Q: What does r²SCAN+rVV10 give for the band of the Si-O stretch of OH bonded to Si (mixed with the symmetric N-C stretch of CH3 bonded to N; the higher in wavenumber of 2 such; 2 modes per cell) at the reacting site after the step O-H* + Mo(NMe2)4 → O-Mo(NMe2)3* + HNMe2 on α-cristobalite SiO2(101) with 4.9 single silanols per nm² (1.6 nm² cell) (remark: not checked against measurements; the product may have lower forms)?
A: The integrated IR absorption intensity per cell, polarised along the surface normal is 150 km/mol.